Computed values

According to r2SCAN+U, Sn2Ni2SrO7 in I4/mmm has a magnitude of CQ(Ni) of 8.46 MHz, a highest NQR transition frequency for Ni of 4.23 MHz, a Sn-site Vzz of -4.84 ×10²¹ V/m² and a Sn-site field-gradient asymmetry parameter of 0.01.

At the DFT (r2SCAN) level, NiFeY in Imma shows a magnitude of CQ(Ni) of 5.33 MHz and a highest NQR transition frequency for Ni of 3.02 MHz.

At the DFT (r2SCAN) level, Cu2CaO4 in I4_1/a shows a magnitude of CQ(Cu) of 58.2 MHz, a highest NQR transition frequency for Cu of 29.3 MHz, an O-site Vzz of -12.1 ×10²¹ V/m², an O-site field-gradient asymmetry parameter of 0.79, a magnitude of CQ(O) of 7.48 MHz and a highest NQR transition frequency for O of 2.05 MHz.

At the r2SCAN+rVV10 level, Rb2EuMgBi2 in P-4m2 shows a magnitude of CQ(Eu) of 48.3 MHz, a highest NQR transition frequency for Eu of 14.5 MHz, a Mg-site Vzz of 0.75 ×10²¹ V/m², a Mg-site field-gradient asymmetry parameter of 0.00, a magnitude of CQ(Mg) of 3.62 MHz and a highest NQR transition frequency for Mg of 1.09 MHz.

According to r2SCAN+rVV10, C5H5Br3GaN in P2_1/c has a magnitude of CQ(Ga) of 3.00 MHz and a highest NQR transition frequency for Ga of 1.53 MHz.

At the r2SCAN+rVV10 level, La5Sb2As2 in Cmce shows a magnitude of CQ(As) of 9.79 MHz and a highest NQR transition frequency for As of 4.89 MHz.

According to DFT (r2SCAN), Cu4Sr2GeAs3 in P-4m2 has a magnitude of CQ(Ge) of 85.0 MHz and a highest NQR transition frequency for Ge of 14.2 MHz.

According to DFT (r2SCAN), SrGa2SiO6 in C2/c has a magnitude of CQ(Ga) of 36.2 MHz, a highest NQR transition frequency for Ga of 19.9 MHz, a Si-site Vzz of 0.82 ×10²¹ V/m² and a Si-site field-gradient asymmetry parameter of 0.99.

According to r2SCAN+rVV10, BaCuSb2 in P4/nmm has a magnitude of CQ(Cu) of 1.93 MHz and a highest NQR transition frequency for Cu of 0.966 MHz.

At the DFT (r2SCAN) level, Zn4PdSr in Pmma shows a magnitude of CQ(Pd) of 102 MHz and a highest NQR transition frequency for Pd of 27.8 MHz.

At the r2SCAN+U level, NbVO4 in I41md shows a magnitude of CQ(V) of 8.30 MHz and a highest NQR transition frequency for V of 1.73 MHz.

According to r2SCAN+rVV10, C6H4Cl2N2NiS in Pmma has a magnitude of CQ(N) of 2.43 MHz, a highest NQR transition frequency for N of 2.30 MHz, a S-site Vzz of 20.7 ×10²¹ V/m², a S-site field-gradient asymmetry parameter of 0.23, a magnitude of CQ(S) of 34.8 MHz and a highest NQR transition frequency for S of 17.5 MHz.

At the DFT (r2SCAN) level, ZnBa2S2F2 in P-4m2 shows a magnitude of CQ(Zn) of 7.72 MHz, a highest NQR transition frequency for Zn of 2.32 MHz, a S-site Vzz of 9.29 ×10²¹ V/m², a S-site field-gradient asymmetry parameter of 0.98, a magnitude of CQ(S) of 15.6 MHz and a highest NQR transition frequency for S of 8.95 MHz.

According to r2SCAN+rVV10, C4H3BrClN3 in P2_1/c has a magnitude of CQ(Cl) of 67.3 MHz and a highest NQR transition frequency for Cl of 33.9 MHz.

At the DFT (r2SCAN) level, SrPdAg4 in P-6m2 shows a magnitude of CQ(Pd) of 96.9 MHz and a highest NQR transition frequency for Pd of 29.1 MHz.

According to DFT (r2SCAN), Zn4Pd4Sr3 in I-43m has a magnitude of CQ(Pd) of 100 MHz, a highest NQR transition frequency for Pd of 30.1 MHz, a Zn-site Vzz of -7.78 ×10²¹ V/m², a Zn-site field-gradient asymmetry parameter of 0.00, a magnitude of CQ(Zn) of 23.0 MHz and a highest NQR transition frequency for Zn of 6.89 MHz.

According to DFT (r2SCAN), CaCo4Sn2Ge4 in I-42m has a magnitude of CQ(Co) of 29.4 MHz, a highest NQR transition frequency for Co of 5.76 MHz, a Sn-site Vzz of 24.5 ×10²¹ V/m², a Sn-site field-gradient asymmetry parameter of 0.28, a Ge-site Vzz of -16.8 ×10²¹ V/m² and a Ge-site field-gradient asymmetry parameter of 0.16.

According to r2SCAN+rVV10, CsRbAuAs in P21/m has a magnitude of CQ(Rb) of 5.79 MHz, a highest NQR transition frequency for Rb of 2.91 MHz, an As-site Vzz of -10.1 ×10²¹ V/m², an As-site field-gradient asymmetry parameter of 0.08, a magnitude of CQ(As) of 75.7 MHz and a highest NQR transition frequency for As of 37.9 MHz.

According to DFT (r2SCAN), magnesium boron nitride (Mg3BN3) in P6_3/m has a magnitude of CQ(B) of 2.35 MHz, a highest NQR transition frequency for B of 1.18 MHz, a N-site Vzz of -2.58 ×10²¹ V/m², a N-site field-gradient asymmetry parameter of 0.64, a magnitude of CQ(N) of 1.28 MHz and a highest NQR transition frequency for N of 1.16 MHz.

At the DFT (r2SCAN) level, LaNiSiH in P4/nmm shows a magnitude of CQ(Ni) of 1.81 MHz, a highest NQR transition frequency for Ni of 0.906 MHz, a Si-site Vzz of 2.06 ×10²¹ V/m², a Si-site field-gradient asymmetry parameter of 0.00 and a H-site Vzz of -0.02 ×10²¹ V/m².

At the DFT (r2SCAN) level, Ta2LaO6 in C2/m shows a magnitude of CQ(Ta) of 1185 MHz and a highest NQR transition frequency for Ta of 242 MHz.

According to DFT (r2SCAN), Rh6VGe in P4/mmm has a magnitude of CQ(Ge) of 2.02 MHz and a highest NQR transition frequency for Ge of 0.336 MHz.

According to r2SCAN+rVV10, CrRbP2Se5S2 in C2 has a magnitude of CQ(S) of 30.6 MHz and a highest NQR transition frequency for S of 15.7 MHz.

According to DFT (r2SCAN), Ir3CoZr2Si4 in P-4m2 has a magnitude of CQ(Co) of 31.7 MHz and a highest NQR transition frequency for Co of 6.80 MHz.

According to DFT (r2SCAN), Al5RhNiSr in Imm2 has a magnitude of CQ(Ni) of 7.12 MHz, a highest NQR transition frequency for Ni of 3.83 MHz, a Rh-site Vzz of -0.90 ×10²¹ V/m² and a Rh-site field-gradient asymmetry parameter of 0.57.

According to r2SCAN+rVV10, BeCu2SiTe4 in I-42m has a magnitude of CQ(Be) of 0.062 MHz, a highest NQR transition frequency for Be of 0.031 MHz, a Si-site Vzz of 0.50 ×10²¹ V/m², a Si-site field-gradient asymmetry parameter of 0.00, a Te-site Vzz of 43.5 ×10²¹ V/m² and a Te-site field-gradient asymmetry parameter of 0.44.

According to DFT (r2SCAN), MgAs2O6 in P6_3/mcm has a magnitude of CQ(As) of 13.8 MHz, a highest NQR transition frequency for As of 6.91 MHz, an O-site Vzz of -12.6 ×10²¹ V/m², an O-site field-gradient asymmetry parameter of 0.58, a magnitude of CQ(O) of 7.81 MHz and a highest NQR transition frequency for O of 2.21 MHz.

According to DFT (r2SCAN), Sn3Pd2CoMg3 in P-62m has a magnitude of CQ(Co) of 98.5 MHz, a highest NQR transition frequency for Co of 21.1 MHz, a Pd-site Vzz of 4.90 ×10²¹ V/m², a Pd-site field-gradient asymmetry parameter of 0.02, a magnitude of CQ(Pd) of 78.3 MHz and a highest NQR transition frequency for Pd of 23.5 MHz.

According to r2SCAN+rVV10, PaHICl in R3m has a magnitude of CQ(I) of 112 MHz, a highest NQR transition frequency for I of 33.6 MHz, a Cl-site Vzz of -0.96 ×10²¹ V/m², a Cl-site field-gradient asymmetry parameter of 0.00, a magnitude of CQ(Cl) of 1.90 MHz and a highest NQR transition frequency for Cl of 0.949 MHz.

According to r2SCAN+rVV10, NiTa2S4 in P-3m1 has a magnitude of CQ(Ta) of 269 MHz and a highest NQR transition frequency for Ta of 55.9 MHz.

At the r2SCAN+U+rVV10 level, MnCaRbI5 in C2/c shows a magnitude of CQ(Ca) of 2.14 MHz, a highest NQR transition frequency for Ca of 0.456 MHz, a Mn-site Vzz of -1.41 ×10²¹ V/m², a Mn-site field-gradient asymmetry parameter of 0.20, a magnitude of CQ(Mn) of 11.2 MHz and a highest NQR transition frequency for Mn of 3.34 MHz.

At the DFT (r2SCAN) level, Sc5ZrAl3 in P63/mcm shows a magnitude of CQ(Al) of 2.95 MHz and a highest NQR transition frequency for Al of 0.883 MHz.